DFT results

## Ga₂Al₂N₂AsP (space group #3), under biaxial strain of +1.5% in the (001) plane
LAK results
remark: doubtful
density of states within about 0.2 eV of the Fermi energy: 0.035 states/eV per atom

## anti-ThCr2Si2-type Er2BiO2 (space group I4/mmm), at 4 GPa
DFT-PBEsol results
remark: doubtful
density of states within about 0.2 eV of the Fermi energy: 2.663 states/eV per atom

## CoPbH3 (space group Cmcm), at 3 GPa
rVV10 results
density of states within about 0.2 eV of the Fermi energy: 0.420 states/eV per atom

## CuSn3O4 (space group P4mm)
vdW-DF-cx results
density of states within about 0.2 eV of the Fermi energy: 0.221 states/eV per atom

## MoW (space group Cmmm)
DFT-PBEsol results
density of states within about 0.2 eV of the Fermi energy: 0.534 states/eV per atom
average vF: 7.762 10⁵ m/s

## D022 VPd3 (space group I4/mmm)
DFT-PBEsol results
density of states within about 0.2 eV of the Fermi energy: 0.836 states/eV per atom
average vF: 2.902 10⁵ m/s
spin polarization near the Fermi level: 20.81 %
largest single-site spin moment (m_max): 0.343 μ_B

## silver boride AgB (space group #194)
DFT-PBEsol results
density of states within about 0.2 eV of the Fermi energy: 0.244 states/eV per atom
average vF: 6.120 10⁵ m/s

## intermetallic W₂Ta (space group #164), constrained to the W₂Mo lattice
DFT-PBE results
density of states within about 0.2 eV of the Fermi energy: 0.422 states/eV per atom

## Al₄C₂Ge (space group #160), under 3 GPa
DFT-PBE results
density of states within about 0.2 eV of the Fermi energy: 0.272 states/eV per atom

## Sn₂SiC (space group #160), under 2 GPa
rev-vdW-DF2 results
density of states within about 0.2 eV of the Fermi energy: 0.386 states/eV per atom
average vF: 7.310 10⁵ m/s

## Hf₃Zr₂Si₄N (space group #160)
vdW-DF results
density of states within about 0.2 eV of the Fermi energy: 0.434 states/eV per atom

## intermetallic WMn₂Al (space group #225)
DFT-r2SCAN results
density of states within about 0.2 eV of the Fermi energy: 0.838 states/eV per atom
average vF: 2.440 10⁵ m/s
spin polarization near the Fermi level: -2.85 %
largest single-site spin moment (m_max): 2.789 μ_B

## intermetallic Fe₂Co₃Ni₃ (space group #99), +0.5% uniaxial deformation along [001]
DFT-PBEsol results
density of states within about 0.2 eV of the Fermi energy: 0.821 states/eV per atom
spin polarization near the Fermi level: -53.33 %
largest single-site spin moment (m_max): 2.691 μ_B

## tantalum molybdenum nitride Ta₂MoN₃ (space group #174)
vdW-DF2 results
density of states within about 0.2 eV of the Fermi energy: 0.484 states/eV per atom

## AgLi5AlSn (space group R3m)
DFT-PBEsol results
density of states within about 0.2 eV of the Fermi energy: 0.321 states/eV per atom

## B2 IrAl (space group #221)
LDA+SOC results
remark: doubtful
density of states within about 0.2 eV of the Fermi energy: 0.240 states/eV per atom